compound, symmetry, method, remark, energy of mixing from Ga2AlAsTe3 and Ga2AlAsS3 in the Cm structure [meV/atom]
Ga₂AlAsTe₂S, Cm, rSCAN, doubtful: it includes the strain energy of another functional's geometry, -15.46